Simulation summary

crystal, system, method, remark, net charge of the reacting Ga atom from Bader analysis of the transition state [e], net charge of the reacting N atom from Bader analysis of the transition state [e]
otherwise H-terminated GaN(0001), "reaction NH2* + H* → NH* + H2(g) (elimination from an adsorbed fragment; the group's H leaves with the other site's H) at two neighbouring top atoms (Ga-NH2 and Ga-H), H on 3 of every 4 surface atoms, 1.05 nm² slab cell", r2SCAN+rVV10, the surface rearranged as it relaxed, 1.68, -1.41